First-principles data

Crystal & Symmetry & Case & Functional & Remark & Result \\
\hline
amorphous ternary oxide containing indium and gallium in a mole ratio of 1 to 5 & - & O atom (neighbours Ga at 1.82 Å (which has 4 O), Ga at 1.85 Å (4 O), Ga at 1.91 Å (4 O); 2.44 Å from the defect) at an O vacancy (charge +2; the missing O was bonded to 3 Ga; nearest metals Ga at 2.1 Å, Ga at 2.4 Å, Ga at 3.0 Å, Ga at 3.1 Å and Ga at 3.6 Å), broadening width 1 eV, energies corrected to reproduce the experimental peak in ZnO & r2SCAN with half a core hole & not checked against measurements; a learned potential made the glass; includes a lasting rearrangement of the glass & absolute height of the 1st of 2 peaks in the oxygen K-edge absorption spectrum 1.01 Mb; peak absorption cross section at the oxygen K edge (2nd peak out of 2) 1.24 Mb \\
the reaction Cu(hfac)(cod)* → Cu(CF3C(O)CC(CF3)O)(cod)* + H* on Al-terminated θ-CuAl2(001) precovered with 21.9 Cu per nm² & - & 1.83 nm² cell, cod: 1,5-cyclooctadiene, hfac: hexafluoroacetylacetonate & RPBE//rev-vdW-DF2 & the barrier may be far too high, as the path may not begin at the reactant's lowest pose; counts from the reactant's rearranged layer; the top may be too high, as its layer is in a higher form than the reactant's; the layer is metastable; the clean surface was searched harder than the layer; it binds differently on the clean surface & change in apparent activation energy relative to the clean surface, both measured from the gas phase 0.25 eV \\
zinc-blende carborundum & - & point defect Si$_\text{i}$, 3C polytype, charge +2, spin 1, about C3v symmetry, nucleus: C with 4 Si at 1.88 to 1.89 Å, 5.67 Å from the atom with the most spin, mean of 9 alike & PBEsol on HSE06 geometries & the ground state is unsure; the cell is far too small for this state & ¹³C Fermi contact term a 7.76 MHz; anisotropic ¹³C HFC A$_{aniso}$ (A∥ = A$_{iso}$ + 2A_aniso) 0.02 MHz; Voronoi atomic spin population ρ 0.005 electrons \\
dissociation of adsorbed N$_2$ into 2 adsorbed N atoms on Al/Ru-terminated RuAl(110) & - & - & harmonic transition-state theory on r2SCAN+rVV10//rev-vdW-DF2 & the same calculation in rev-vdW-DF2 missed its lab check on barriers; the slab's lower magnetic state isn't used & 200 °C forward rate constant, log10(k/s⁻¹) -7.2; 300 °C forward rate constant, log10(k/s⁻¹) -3.9; 400 °C forward rate constant, log10(k/s⁻¹) -1.6; common logarithm of the rate constant of the back reaction in s⁻¹ per site, at 300 °C and unit coverages -12.8; log10 of the reaction probability per incident gas molecule at 300 °C -10.9 \\
α-quartz SiO2 & P3221 & Hf on Si's site next to Zr on Si's site, charge +1, spin 1/2, about C1 symmetry, nucleus: Zr with 6 O at 1.90 to 2.82 Å, part of the defect, 2.19 Å from the atom with the most spin & HSE06 & the isotropic part lacks core polarization & axial hyperfine parameter b of ⁹¹Zr (defined by A∥ = a + 2b) -0.26 MHz \\
2H-moly disulfide & - & C$_\text{S}$-C$_\text{S}$ complex, 2H polytype, at the measured lattice, charge 0, D3h symmetry, local vibrational mode: the 5th highest of 5, mostly of atoms other than the defect's C and C, in a phonon gap & r2SCAN & - & kinetic energy fraction of the mode localised on the largest contributor of the 3 Mo neighbours at 2.02 Å from the defect C 0.23; kinetic energy fraction of the mode localized on the 2nd largest contributor of the 3 Mo neighbors at 2.02 Å from the defect C 0.22; kinetic energy fraction of the mode localised on the 3rd largest contributor of the 3 Mo neighbours at 2.02 Å from the defect C 0.22; proportion of the vibrational mode's kinetic energy carried by one atom of the defect's carbon pair 0.02; E$_{kin}$(atom)/E$_{kin}$(mode) for the other of the two C atoms in the defect 0.02 \\
Al_Ga near the a-Al$_2$O$_3$/a-InGaZnO$_4$ interface & - & 0.4 Å into the amorphous InGaZnO4 from interface 1, at a site bonded to 4 O, Fermi level at the VBM of amorphous InGaZnO4, against fcc Al and α-Ga & r2SCAN & one site in one model; not checked against measurements & formation energy (q = 0) -2.68 eV \\
amorphous Ga-Zn oxide (Ga:Zn = 1:2) & - & H atom (neighbours Zn at 1.70 Å (which has 3 O), Zn at 1.73 Å (2 O); nearest O at 2.75 and 2.79 Å) at an O vacancy holding two H (charge 0; as two H on metals; the missing O was bonded to 4 Zn; nearest metals Zn at 1.6 Å, Zn at 1.8 Å, Zn at 2.3 Å, Zn at 2.6 Å and Zn at 3.4 Å) & r2SCAN & such values missed their lab check, which had only other elements; a learned potential made the glass & ²H C_Q 0.054 MHz; η (EFG) 0.43 \\
amorphous In-Ga-Zn-O (In:Ga:Zn = 3:2:1) & - & O atom (neighbours Ga at 1.88 Å (which has 4 O), Ga at 1.92 Å (4 O), In at 2.21 Å (5 O), In at 2.38 Å (5 O); 2.46 Å from the defect) at an O vacancy holding one H (charge +1; as H on metal; the missing O was bonded to 1 In, 2 Ga and 1 Zn; nearest metals Ga at 1.9 Å, In at 2.4 Å, Zn at 2.5 Å, Ga at 2.6 Å and Ga at 3.5 Å) & LAK on r2SCAN geometries & such values missed their lab check; a learned potential made the glass & ¹⁷O quadrupole coupling C_Q (eQV_zz/h) -2.83 MHz; η (EFG) 0.41 \\
amorphous In-Ga-Zn-O (In:Ga:Zn = 2:1:2) & - & O atom (bonded to 3 In and 1 Ga; 3.33 Å from the defect) at an O vacancy with one H 2.1 Å away (charge -1; as H on metal; the missing O was bonded to 3 In and 1 Zn; the metals nearest to the vacant site are Zn at 1.7 Å, In at 1.7 Å, In at 2.1 Å, In at 2.6 Å and Zn at 3.6 Å) & LAK on r2SCAN geometries & such values missed their lab check; a learned potential made the glass; it may ionize in a larger cell; metals trap two of the electrons, and in HSE06 such forms are almost never as stable as charge +1 & ¹⁷O quadrupole coupling C_Q (eQV_zz/h) -4.44 MHz \\
Co impurity at the coincidence interface of (110)-oriented Mo and (0001)-oriented Ti & - & substitution at the Mo site under greatest compression, one solute per 1.05 nm², 15:14 surface-cell ratio, relative rotation 0.4°, Ti under 1.4% and -0.6% strain & r2SCAN & not checked against measurements; an idealized interface, with no sites tried inside the Ti; the partner has distorted & solute segregation energy, referenced to a substitutional site in bulk Mo (negative values favour segregation) 0.11 eV \\
reaction of the OH⁻ anion with Ge(OH)$_3$–OGe(OH)$_3$ (model compound for GeO$_2$) that cleaves the Ge–O linkage in water & - & no additional explicit waters, 1 M etchant, associative pathway & B3LYP-D4/C-PCM & this method missed its lab check; with so few waters the barrier may be far off & Gibbs free energy at 25 °C of the upper point relative to the lower point (points taken from the ωB97M-V barrier) 25.2 kJ mol⁻¹ \\
an extra Cl atom in amorphous Ta50N32O18 & - & mean over cells, no tunneling & r2SCAN + harmonic transition-state theory & not checked against measurements; a cell of the glass isn't fully settled; the settled glass's own saddles weren't calculated, which makes the barrier unsure; a most stable site has a host atom moved to another place, and a lower one may have been missed; an unconverged hop may be higher; leaves out a cell with no converged saddle; for H in metallic glasses such barriers are mostly above the measured ones; a learned potential made the glass; may be off by several orders of magnitude & decimal logarithm of diffusivity D in m²·s⁻¹ at T = 25 °C -93.3; decimal logarithm of diffusivity D in m²·s⁻¹ at T = 100 °C -75.9; decimal logarithm of diffusivity D in m²·s⁻¹ at T = 400 °C -45.2 \\
antipolar orthorhombic HfO$_2$ (space group Pbca) with an anion-site N fraction of 3.12% and a compensating O-site vacancy fraction of 1.56% & - & lattice-matched to the (111) plane of the polar phase at +2% biaxial strain, in its own lowest-energy orientation, Hf$_{32}$O$_{61}$N$_2$ supercell & r2SCAN+rVV10 & - & effective coordination number of hafnium 6.7; average length of bonds to Hf 2.147 Å; effective coordination number of oxygen 3.4; average length of bonds to O 2.147 Å; effective coordination number of nitrogen 3.8; average length of bonds to N 2.124 Å \\
clean (010)-oriented NiSi surface (Pnma convention, b shorter than a and c) & - & N atom (in C2H6N; bonded to 2 C, and to Si and Ni of the surface) of reacted Ta(NMe2)5 (split into C8H24N4Ta (on Ni and Si) and C2H6N (on Ni and Si)), coverage 0.44 × 10¹⁴ cm⁻² & r2SCAN+rVV10 & the thin slab distorts; the surface is metastable, as it has a lower form; other products may be lower & smallest bonded N–C distance 1.46 Å; largest bond length d(N–C) 1.47 Å; interatomic distance of the N-Si bond (adsorbate to substrate) 1.83 Å; interatomic distance of the N-Ni bond (adsorbate to substrate) 2.15 Å; perpendicular height above the outermost heavy atom of the adsorbate-free substrate 1.7 Å \\
Mo single adatom on graphene, 3% biaxial stretch & - & - & transition-state theory on PBEsol & the same calculation in r2SCAN+rVV10 missed its lab check on barriers; assumes that the spin changes freely along the path; functionals disagree on its spin; the prefactor is assumed, and may be tenfold off & per-path rate constant for hopping in the lowest-barrier direction at 25 °C 110 s⁻¹; per-path rate constant for hopping in the lowest-barrier direction at 100 °C 19000 s⁻¹; per-path rate constant for hopping in the lowest-barrier direction at 250 °C 8e+06 s⁻¹; per-path rate constant for hopping in the lowest-barrier direction at 400 °C 2.4e+08 s⁻¹ \\
aluminium nitride & - & point defect Mo$_\text{Al}$, charge +2, spin 1/2, about Cs symmetry, nucleus: Al with 4 N at 1.85 to 1.95 Å, 3.17 Å from the atom with the most spin, mean of 2 alike & HSE06 & the isotropic part lacks core polarization & ²⁷Al isotropic hyperfine coupling constant 16.2 MHz; ²⁷Al anisotropic hyperfine constant b (A∥ = a + 2b) 1.59 MHz \\
an O dangling bond (backed by one Si) near the interface of SiO2 on 3C-SiC(001) & - & 3.6 Å into the amorphous SiO2 from interface 1, Fermi level at the VBM of 3C-SiC, against H2 molecules & HISS & one site in one model; not checked against measurements & defect formation energy from the H-passivated site, charge state 0 3.30 eV \\
gas-phase reaction Al(CH$_3$)ClF + HF → AlClF$_2$ + CH$_4$ & - & - & ωB97X-D3(BJ) & - & length of the reacting Al–C bond in the first reactant 1.92 Å; Al-C Mayer BO (reacting bond, reactant 1) 1.13; q$_{Hirshfeld}$(Al) in the first reactant 0.64 e; H–F bond length (reacting bond, second reactant) 0.93 Å; Mayer bond order of the second reactant's reacting hydrogen–fluorine bond 0.97 \\
clean (111) surface of bixbyite Y$_2$O$_3$ & - & reaction Y* + Hdmae(g) → Y(dmae)* + H* (on O) (dmae = 2-dimethylaminoethoxide) at a top Y atom (originally bonded to 5 O), periodic surface cell, 1.94 nm² in area & ωB97M-V//r2SCAN+rVV10 & not checked against measurements; a state may be metastable & reaction energy ΔE for taking up the ligand -3.19 eV \\
polar orthorhombic (Pca21) HfO2 with Sr on 3.12% of the cation sites and W on 3.12% of the cation sites & - & stress-free, one quasi-random Hf30SrWO64 cell, uniform polarization reversal with oxygen crossing the cation planes, through Pbcm & r2SCAN+rVV10 & - & volume per cation site at the transition state 32.64 Å3; calculated electronic band gap (at the transition state) 2.8 eV \\
gaseous GaH2(SMe) & - & name: dihydrido(methanethiolato)gallium & binary-encounter-Bethe (BEB) theory on Hartree-Fock orbitals with an ωB97M-V threshold & this method missed its lab check & maximum total ionisation cross section by electron impact 10.4 Å² \\
amorphous ternary oxide containing gallium and zinc in a mole ratio of 1 to 1 & - & O atom (bonded to 1 Ga and 3 Zn; 3.42 Å from the defect) at an O vacancy (charge +2; the missing O was bonded to 2 Ga and 1 Zn; nearest metals Ga at 1.7 Å, Ga at 2.0 Å, Zn at 2.3 Å, Ga at 2.6 Å and Ga at 2.7 Å) & HSE06 on r2SCAN geometries & such values missed their lab check; a learned potential made the glass & ¹⁷O quadrupole coupling C_Q (eQV_zz/h) -3.32 MHz \\
rutile (titanium(IV) oxide) & - & point defect Pd$_\text{Ti}$, charge +1, spin 1/2, about C1 symmetry, nucleus: Pd with 6 O at 1.94 to 1.98 Å, part of the defect, 1.94 Å from the atom with the most spin & HSE06 & transition-metal guests' couplings missed their lab check; a lower, rearranged state exists; the orbital term is left out, and may be large & Pd-105 anisotropic hf coupling b (A$_{parallel}$ = a$_{iso}$ + 2b) 5.64 MHz \\
clean C54 TiSi$_2$(001) surface & - & surface Ti atom (bonded to H and 8 Si, and to Si of the adsorbate; level with the adsorbate-free surface's top heavy atom) beside intact adsorbed SiH2, coverage 0.64 × 10¹⁴ cm⁻² & RPBE ΔSCF on r2SCAN+rVV10 geometries & its lab check passed, but had no case like this; the thin slab distorts; the surface is metastable, as it has a lower form & ΔE$_B$(Ti 2p3/2) relative to the substrate line 0.38 eV \\
a-InGaZnO$_4$ (low density, 4.75 g/cc) & - & O atom (of those within 4 Å) whose 1s level changes most at an O vacancy holding one H (charge -1; with two electrons trapped on metals) & HSE06 ΔSCF on r2SCAN geometries & not checked against measurements; a learned potential made the glass; most sites may ionize in a larger cell; some sites aren't minima in HSE06; some sites include a lasting rearrangement of the glass; most sites are probably less stable than at charge +1 & 1σ of the O 1s CLS (N = 26 sites) 0.42 eV \\
β-trisilicon tetranitride & - & point defect Ag$_\text{Si}$, charge -2, spin 1/2, about Cs symmetry, nucleus: N with 2 Si at 1.65 Å and 1 Ag at 2.05 Å, 2.05 Å from the atom with the most spin & HSE06 & - & site-projected net spin of p character (PAW sphere) 0.063 electrons \\
the transition state of the gas-phase protolysis SiH3Br + H2 → SiH4 + HBr & - & singlet path & ωB97X-D3(BJ) & - & r_Si–Br (breaking bond) 2.68 Å; order of the breaking silicon-bromine bond from Mayer analysis 0.55; d(H–H) of the breaking bond 0.89 Å; breaking-bond H-H bond order (Mayer) 0.48; length of the forming Si–H bond 1.71 Å; forming-bond Si-H Mayer BO 0.39 \\
reaction ZrCpCl3* + Al* → ZrCpCl2* + AlCl* on Al-terminated D023-ZrAl3(110) & - & - & r2SCAN+rVV10//rev-vdW-DF2 & this method puts whole depositions too far uphill & ΔE of reaction with adsorbates at infinite separation -0.23 eV \\
o-Hf$_{0.5}$Zr$_{0.5}$O$_2$ (Pca2₁, polar) & - & (101)-oriented film at +2% epitaxial strain, biaxial, one Hf$_{16}$Zr$_{16}$O$_{64}$ special quasirandom structure, uniform switching through the t-phase & LDA & not checked against measurements; the tetragonal structure is distorted & ferroelectric switching barrier 41.1 meV per formula unit; ferroelectric polarization P$_s$ along c, half of the total reversal 2P_s 51.3 μC/cm2 \\
wurtzite GaN & P63mc & Cd on Ga's site next to In on Ga's site, charge +1, spin 1, about C1 symmetry, nucleus: Ga with 4 N at 1.93 to 1.96 Å, 1.96 Å from the atom with the most spin & PBEsol on HSE06 geometries & - & ⁶⁹Ga quadrupole coupling constant 9.35 MHz; Voronoi atomic spin population ρ 0.002 electrons \\
elemental silicon & - & N$_\text{Si}$-Sb$_\text{Si}$ complex, ground-state structure at each charge state q & DD-r2SCAN & - & relaxation volume ΔV$_{rel}$ of the 0 charge state -11.1 Å3; dE_f/dε for biaxial strain in the (001) plane, tension positive, q = 0 87 meV/%; minimum ∂E$_{form}$/∂ε over orientations, uniaxial tension along [110] with lateral relaxation, charge state 0 -37 meV/%; strain derivative of the defect formation energy for uniaxial stress along [110] (tensile strain positive), charge state 0, maximum over defect orientations 118 meV/% \\